1. Sn3SiGe4 in Amm2: vdW-DF-cx mean density of states in a window of roughly ±0.2 eV centred on EF 0.088 states/eV per atom
2. Ag2GaBSeS3 in P1: LDA (remark: doubtful) orientationally averaged effective hole mass (harmonic average) 0.681 m_0
3. InAlGa2TeSe3 in Cm, (100) in-plane biaxial strain of +0.8%: B1WC calculated band-gap energy 1.3 eV
4. MgCdS2 in P-4m2: LDA formation enthalpy -1.1 eV atom⁻¹
5. MgNb2Rh3 in P4/mmm: optB88-vdW mean atomic volume 16 Å3/atom
6. LaAlSeS in Pm, (001) in-plane biaxial strain of +0.8%: HSE06 (remark: without LO-TO splitting) highest optical phonon frequency at Γ 329 cm-1
7. ZrCrAu8 in P4/m: r2SCAN+rVV10 net spin moment 0.4 Bohr magnetons per atom
8. VZr2 in P6/mmm: SOGGA (remark: without LO-TO splitting) highest optical phonon frequency at Γ 191 cm-1